- non-crystalline InGaZnO4 formed by cooling at 3 kelvin per picosecond, O atom (bonded to 2 In and 1 Zn; 3.16 Å from the defect) at interstitial H (charge -1; as a hydroxyl; nearest metals Ga at 2.5 Å, Zn at 2.5 Å, In at 2.6 Å, In at 2.6 Å and Zn at 3.3 Å): HSE06 on r2SCAN geometries (remark: such values missed their lab check; a learned potential made the glass; it may ionize in a larger cell; metals trap two of the electrons, and in HSE06 such forms are almost never as stable as charge +1) quadrupole coupling C_Q of ¹⁷O 4.35 MHz